Calculated properties

At the r²SCAN on HSE06 geometries level, a substitutional Al impurity at the Ga site next to a substitutional Fe impurity at the Ga site in β-Ga2O3 (charge +1, spin 2, on the Ga site with 6 O at a mean 2.00 Å and the Ga site with 6 O at a mean 2.00 Å, about C1 symmetry, nucleus: Fe with 6 O at 1.86 to 2.18 Å, part of the defect and with the most spin) (remark: the ground state is unsure) shows a Voronoi spin population of the atom of 3.447 electrons.
At the rev-vdW-DF2 level, an ordered monolayer of the alcohol C12H26O (R-OH → RO* + ½ H2, R = dodecyl) on bare Ir(111) (4.49 molecules per nm², 2 per cell) (remark: not checked against measurements) shows a work function of the bare surface of 5.78 eV.
At the PBEsol on HSE06 geometries level, a substitutional Al impurity at the Hf site next to a substitutional N impurity at the O site in HfO2 (Pca21, #29) (charge +1, spin 1/2, on the O site with 3 Hf at a mean 2.10 Å, about C1 symmetry, nucleus: O with 3 Hf at 2.03 to 2.13 Å, 2.59 Å from the atom with the most spin) (remark: the electron may be partly the host's own) shows an isotropic ¹⁷O HFCC of -8.68 MHz, an axial component of the ¹⁷O hyperfine tensor, (A∥ − A_iso)/2 of -6.73 MHz, an e²qQ/h for ¹⁷O of 1.42 MHz and a Voronoi spin population of the atom of 0.042 electrons.
At the RPBE on r²SCAN+rVV10 geometries level, (111)-oriented polar orthorhombic ZrO2 (space group Pca2_1) between short-circuited (0001)-oriented ruthenium electrodes (6 cation planes thick, hcp Ru strained to fit the film, abrupt single-domain model, polarization counted from cubic fluorite, with 1/2 O removed and 1/2 F added for each outermost cation at its top interface, polarized away from the top interface) (remark: not checked against measurements) shows a change in electron barrier height at the top interface relative to the stoichiometric interface of -0.21 eV.
At the optB86b-vdW on r²SCAN geometries level, Y solute in AlRu (Pm-3m, #221) (rich limits from the elemental reference phases or the onset of spontaneous vacancy formation, neglecting secondary compound phases) (remark: the same calculation in r2SCAN missed its lab check; this route is in doubt) shows an equilibrium activation energy for diffusion by the Ru vacancy mechanism, relative to its most stable site (Ru-rich limit) of 4.55 eV, an equilibrium E_a for Al-vacancy-assisted diffusion from the ground-state site, Ru-rich of 5.23 eV, an equilibrium E_a for Ru-vacancy-assisted diffusion from the ground-state site, Al-rich of 2.34 eV and an equilibrium activation energy for diffusion by the Al vacancy mechanism, relative to its most stable site (Al-rich limit) of 8.04 eV.
At the binary-encounter-Bethe (BEB) theory on G0W0 levels//ωB97X-D3(BJ) level, gaseous InMe2Br (name: bromodimethylindium) (remark: not checked against measurements) shows a σ_ion (total, electron impact, 10 eV) of 0.0671 Å², a σ_ion (total, electron impact, 12 eV) of 1.16 Å², a σ_ion (total, electron impact, 15 eV) of 3.15 Å², a σ_ion (total, electron impact, 20 eV) of 6.77 Å², a σ_ion (total, electron impact, 30 eV) of 11.4 Å² and a σ_ion (total, electron impact, 50 eV) of 14.9 Å².
According to transition-state theory on r²SCAN+rVV10, one N2 molecule in SnO2 in non-crystalline form (at one cell's bottleneck, in a ring of 6 Sn and 6 O atoms, centred 1.32 Å from the nearest atom of the undisturbed glass, closest contact N to O 2.26 Å) (remark: not checked against measurements; a learned potential made the glass; bonds of the glass change; for the intact gas, which may also react with the glass; a lower path may be missing; uncertain by an order of magnitude or more; a real film may be far more permeable) has a log10 of that cell's dilute-gas permeability in mol/(m s Pa) at 25 °C of -106.6, a log10 of that cell's dilute-gas permeability in mol/(m s Pa) at 200 °C of -73.1 and a log10 of that cell's dilute-gas permeability in mol/(m s Pa) at 400 °C of -56.0.
According to DFT-r2SCAN, an excess chlorine atom in a-Ru72B28 (one simulation cell, highest-energy saddle on the lowest-barrier system-spanning path, near neighbours Ru 2.16, 2.16, 2.19, 2.67 Å, without ZPE) (remark: not checked against measurements; one hop may have a higher saddle; for H in metallic glasses such barriers are mostly above the measured ones; a learned potential made the glass) has a per-atom activation energy of the permeation coefficient with Cl2 gas as the reference state of 4.58 eV.
According to HISS, a substitutional Os impurity at the In site in bixbyite In2O3 (Ia-3, #206) (In site with 6 O ligands, mean bond length 2.18 Å, net spin moment 2 μB when the charge is +3 and 3 μB when it is +2, metastable geometry at charge +3) (remark: the carrier changes its orbital on the way; such barriers missed their lab check, and real ones can be far lower) has a height of the crossing point above the initial-state minimum in the configuration coordinate diagram, electron capture at q = +3 of 1.00 eV and a Marcus activation energy for electron capture by the defect in charge state +3 of 1.11 eV.
At the r²SCAN on r²SCAN+rVV10 geometries level, the reaction Ge-Se + HCl → Ge-Cl + H-Se of one molecule with one Ge-Se bond in GeSe in non-crystalline form (single bond of length 2.41 Å chosen for a low saddle-point energy, nearest neighbours 1 Se and 3 Ge for the attacked Ge and 2 Ge for the leaving Se, angle at the latter 113°) (remark: not checked against measurements; a learned potential made the glass) shows a reactant complex energy with respect to the isolated molecule and the empty glass of -0.30 eV.
At the ωB97X-D3(BJ) level, gaseous BMe3(SMe2) (name: (dimethyl sulfide)trimethylboron) shows a B partial atomic charge (Hirshfeld) of 0.03 e, a charge per CH3 ligand (Hirshfeld) of -0.13 e and a Hirshfeld charge on the SMe₂ ligand of 0.37 e.
At the transition-state theory with Eckart tunneling on ωB97M-V//ωB97X-D3(BJ) level, the gas-phase conversion of BBr3 to BBr2N(CH3)2 via protonolysis by HN(CH3)2 with release of HBr (remark: this method missed its lab check on rates; overstated, as the saddle lies below the reactants) shows a log10(k_∞/cm³ molecule⁻¹ s⁻¹) at 100 °C of -11.3, a log10(k_∞/cm³ molecule⁻¹ s⁻¹) at 200 °C of -12.1, a log10(k_∞/cm³ molecule⁻¹ s⁻¹) at 300 °C of -12.5 and a log10(k_∞/cm³ molecule⁻¹ s⁻¹) at 400 °C of -12.8.
According to DFT-r2SCAN, (Mg, Si)-codoped Al0.67Sc0.33N in the rocksalt structure (8.33% and 8.33% of cation sites, respectively) (unstressed, disorder represented by a single Al24Sc16Si4Mg4N48 quasirandom cell) (remark: the same calculation in r2SCAN+rVV10 missed its lab check) has a relative energy with respect to the wurtzite phase of 174.3 meV per formula unit.
According to PBEsol on HSE06 geometries, a substitutional Ca impurity at the Si site in 4H-SiC (4H polytype, charge 0, spin 1, on the quasi-cubic site of Si, about Cs symmetry, nucleus: Si with 4 C at 1.87 to 1.89 Å, 4.49 Å from the atom with the most spin, mean of 2 alike) (remark: the isotropic part lacks core polarization) has a ²⁹Si a_iso of -4.50 MHz and an anisotropic part b of the silicon-29 hyperfine interaction (where A∥ = a + 2b) of -0.97 MHz.
According to r²SCAN+rVV10, lone zirconium atom on a free-standing one-layer 1H-MoTe2 membrane with one missing Te atom in the top face (at the first-order saddle point of the penetration path) has a height relative to the layer mid-plane (negative below) of -3.39 Å, a Zr Bader charge of 1.05 e, a μ_Zr (Hirshfeld) of 1.72 Bohr magnetons, a N↑ − N↓ of 0.0 Bohr magnetons, a d_min(Zr–Te) of 2.78 Å and a d_min(Zr–Mo) of 3.27 Å.
According to DFT-r2SCAN, a Zn atom (neighbours O at 1.93, 1.96, 2.02 and 2.09 Å; nearest metal Zn at 2.74 Å) in amorphous oxide of In and Zn in the atomic ratio 1:5 (defect-free, melt-quenched sample 4) (remark: not checked against measurements; a learned potential made the glass) has a Zn 1s XPS binding energy shift (initial-state approximation) referenced to the mean of all Zn sites in the defect-free film of -0.12 eV.
According to DFT-r2SCAN, an H atom (of a hydroxyl; nearest O at 0.989 and 1.89 Å; its O has Zn at 2.11 Å (which has 5 O), Zn at 2.13 Å (4 O), In at 2.32 Å (5 O)) at interstitial H (charge +1; as a hydroxyl; nearest metals Zn at 2.4 Å, Zn at 2.5 Å, Zn at 2.6 Å, In at 2.7 Å and Zn at 3.0 Å) in amorphous oxide of In and Zn in the atomic ratio 1:2 (remark: such values missed their lab check, which had only other elements; a learned potential made the glass) has an electric quadrupole coupling constant C_Q of the ²H nucleus of 0.227 MHz and a quadrupolar asymmetry parameter η_Q of 0.07.
At the rev-vdW-DF2 level, solid Hf(C12H28N2Si2)2 (C12H28N2Si2 has SMILES C[Si](C)(C)[N-]C1CCCCC1[N-][Si](C)(C)C) (molecular crystal, P31 symmetry, 3 formula units per primitive cell, putative structure isotypic with the Zr analogue) shows a mean Hf-N bond length of 2.050 Å, a closest approach of hydrogen atoms in different molecules of 2.07 Å, a shortest non-bonded C...H distance between molecules of 2.86 Å and a closest approach of carbon atoms in different molecules of 3.64 Å.
At the LAK on r²SCAN geometries level, an O atom (bonded to 1 In and 2 Ga; 2.66 Å from the defect) at an O vacancy holding two H (charge 0; as two H on metals; the missing O was bonded to 2 In and 1 Ga; nearest metals Ga at 1.9 Å, Ga at 2.7 Å, In at 2.9 Å, Ga at 3.2 Å and In at 3.3 Å) in amorphous oxide of In and Ga in the atomic ratio 1:2 (remark: such values missed their lab check; a learned potential made the glass) shows an oxygen-17 quadrupolar coupling C_Q of 4.78 MHz.
According to rev-vdW-DF2 on r²SCAN+rVV10 geometries, the reaction Si-C + HCl → Si-Cl + H-C of one molecule with one Si-C bond in amorphous SiOCN with 11% H (modelled as Si40O40N18C10H14) (at one 1.98 Å bond picked for a low product, with the attacked Si bonded to 2 O, 1 N and 1 C, and the leaving C to 2 H and 2 Si at angles of 97°, 109° and 140° to the bond) (remark: not checked against measurements; the glass is a bond-switching model) has a reactant complex energy with respect to the isolated molecule and the empty glass of -0.57 eV.
At the harmonic transition-state theory on r²SCAN+rVV10//rev-vdW-DF2 level, (CH3)2NNH2* → CH3N(CH2)NH2* + H* on Ru(0001) at a TMM precoverage of 2.9 nm⁻² (1.02 nm² cell, tmm: trimethylenemethane) (remark: the same calculation in rev-vdW-DF2 missed its lab check on clean surfaces' barriers; the barrier may be too high, as the path starts above the reactants' lowest state; may be too fast, as any rise to the separated fragments isn't counted) shows a log₁₀ of the forward rate constant k_f (s⁻¹) at 200 °C of 2.7, a log₁₀ of the forward rate constant k_f (s⁻¹) at 300 °C of 4.4, a log₁₀ of the forward rate constant k_f (s⁻¹) at 400 °C of 5.6 and a log10 of the unblocked reaction probability per gas-surface encounter at 300 °C (no blocking by the layer) of -6.6.
At the r²SCAN+rVV10 level, the reaction As-As + HF → As-F + H-As of one molecule with one As-As bond in As2Se3 in non-crystalline form (at one 2.57 Å bond picked for a low transition state, with the attacked As bonded to 2 Se and 1 As, and the leaving As to 2 Se and 1 As at angles of 93° and 104° to the bond, in the product) (remark: a learned potential made the glass) shows a QTAIM charge of the attacked As center of 1.00 e, a QTAIM charge of the leaving As atom of 0.61 e, a net atomic charge of the molecule's F from Bader analysis of -0.72 e and a net atomic charge of the transferred H from Bader analysis of -0.22 e.
At the PBEsol ΔSCF on r²SCAN+rVV10 geometries level, a Si atom (in C8H21N2Si; bonded to H and 2 N, and to 4 Mo of the surface) of reacted SiH2(NHtBu)2 (split into C8H21N2Si (on Mo) and H (on Mo)) on bare Mo(110) (coverage 0.65 per nm²) (remark: not checked against measurements; other products may be lower) shows a core-level Si 2p3/2 binding-energy shift (relative to Si bonded to 2 H and 2 N in gaseous SiH2(NHtBu)2, after adding the adsorbate-free surface's work function) of -1.23 eV.
At the CCSD(T)//ωB97X-D3(BJ) level, the gas-phase process BCl3·THF + e⁻ → BCl3⁻ + THF⁺ + e⁻ (thf: tetrahydrofuran) (remark: not checked against measurements) shows a minimum energy thermochemically required for the reaction at 0 K of 9.70 eV.